First-principles data

- the gas-phase dissociation Mo(CO)5(N2) → Mo(CO)4(N2) + CO: PBE0-D3(BJ)//ωB97X-D3(BJ) (remark: not checked against measurements) bond dissociation energy D_0 1.69 eV
- clean (100)-oriented TiN surface, surface Ti atom (bonded to 5 N, and to O of the adsorbate; 0.5 Å above the adsorbate-free surface's top heavy atom) beside adsorbed atomic O, at a coverage of 0.86/nm²: r²SCAN ΔSCF on r²SCAN+rVV10 geometries (remark: its lab check passed, but had no case like this; its calibration, in a metal, may not carry over; a bond of the surface opens) E_B(Ti 2p3/2) (E_F = 0, calibrated to one experimental line) 455.08 eV
- reaction cyclo[CH(Si)CHCHCHCH]* → (Cp)* + Si* on Ni-terminated δ-Ni2Si(100) (axes b < a < c): RPBE//rev-vdW-DF2 (remark: not checked against measurements; the surface itself rearranges) energy change of the surface reaction, each species adsorbed on its own 0.25 eV
- Si-I, interstitial carbon atom adjacent to substitutional tin, charge -1, spin 1/2, about Cs symmetry, nucleus: Si with 1 C at 1.79 Å, 2 Si at 2.31 Å and 1 Sn at 2.62 Å, 2.67 Å from the atom with the most spin: PBEsol on HSE06 geometries (remark: probably depends on the cell's size; the isotropic part lacks core polarization) ²⁹Si Fermi contact term -37.6 MHz, anisotropic part b of the silicon-29 hyperfine interaction (where A∥ = a + 2b) -1.31 MHz
- the transition state for diffusion of N into the stepped Ir(211) surface, 1.4 N atoms/nm², between its most stable site on the surface and that up to 2.15 Å deep: rev-vdW-DF2 N vib. freq. (fixed host, lower of 2 modes ⊥ to path) 453 1/cm, frozen-host vibration frequency of the nitrogen atom for the harder of its two modes transverse to the path 831 1/cm
- isolated slab with 5 metal-atom layers built from bulk P21/c HfO2 in the (111) orientation, with 1 adsorbed HF per face in a 49 Å² surface unit cell: r²SCAN+rVV10 (remark: the same calculation in HSE06 missed its lab check; sensitive to the arrangement of H; the k-mesh can miss a band edge) ionization energy from the bulk VBM averaged over both surfaces 7.73 eV
- 4H-CSi, interstitial oxygen atom adjacent to an interstitial oxygen atom, 4H polytype, charge -1, spin 1/2, about C1 symmetry, nucleus: O with 3 Si at 1.75 to 1.91 Å, part of the defect, 2.1 Å from the atom with the most spin: PBEsol on HSE06 geometries (remark: this charge is never the stable one) ¹⁷O Fermi contact term -33.4 MHz, ¹⁷O anisotropic HFCC A_aniso (A∥ = A_iso + 2A_aniso) -42.7 MHz, ¹⁷O quadrupole coupling constant -4.46 MHz, local spin population from Voronoi analysis 0.239 electrons
- bare Ru(0001), band of the Mo-Cl stretch of Cl bonded to Mo and Ru (mixed with the Ru-Cl stretch of Cl bonded to Mo and Ru; one mode per cell) at the reacting site after the step MoO2Cl2 → MoOCl2* + O*, 1.0 nm² cell: rev-vdW-DF2 (remark: not checked against measurements; the product may have lower forms) infrared band strength per cell for out-of-plane polarisation 2.2 km/mol